According to SCAN+rVV10, a neutral Mg vacancy defect in Mg4SrBa (F-43m) (24-atom cell) has an electronic density of states near the Fermi level (within about 0.4 eV) of 0.797 states/eV per atom.